SbSeBr in Pnma by PBE+D3(BJ) (remark: without LO-TO splitting) -> maximum zone-center phonon frequency (no LO-TO splitting) 213 cm^-1